{"compound": "Pb4Sn2Se3Te3", "space_group": "No. 1", "system": "neutral Cu in an interstitial position, simulation box of 24 atoms", "method": "vdW-DF3-opt1", "computed gap between filled and empty levels [eV]": 0.000}
{"compound": "cubic Cu3N", "system": "Cu-site Sb, sublattice concentration 1/24", "method": "DFT (LDA)", "computed gap between filled and empty levels [eV]": 0.000}
{"compound": "Ga3AlP3Sb", "space_group": "R3m", "system": "neutral Sb vacancy, 32-atom cell", "method": "DFT-PBEsol", "computed gap between filled and empty levels [eV]": 0.000}
{"compound": "nevskite (BiSe)", "space_group": "P-3m1", "system": "Si substituting for Bi (site 2 of 3), 16.7% Si", "method": "DFT (LDA)", "computed gap between filled and empty levels [eV]": 0.000}
{"compound": "In2Al4N3P3", "space_group": "P3m1", "system": "neutral N vacancy (site 2 of 3), 48-atom cell", "method": "SCAN+rVV10", "remark": "doubtful: the moment doesn't fit the electron count, so bands are partly filled on this k-mesh", "computed gap between filled and empty levels [eV]": 0.000}
{"compound": "Ag3PtF7", "space_group": "Cm", "system": "neutral Pt-on-Ag antisite (8-fold site), 33-atom cell", "method": "LC-ωPBE", "computed gap between filled and empty levels [eV]": 5.955, "net spin moment of the cell [μB]": 1, "largest spin moment on one atom [μB]": 0.495}
{"compound": "CaMgGa2", "space_group": "Fm-3m", "system": "Mn substituting for Mg, 1 in 8", "method": "PBE0", "remark": "doubtful: the moment doesn't fit the electron count, so bands are partly filled on this k-mesh", "computed gap between filled and empty levels [eV]": 0.000, "net spin moment of the cell [μB]": 3.751, "largest spin moment on one atom [μB]": 4.313}
{"compound": "LaAlWO6", "space_group": "P312", "system": "Ti substituting for La, 1 in 6", "method": "DFT-HSE06", "computed gap between filled and empty levels [eV]": 2.544, "net spin moment of the cell [μB]": 1, "largest spin moment on one atom [μB]": 0.681}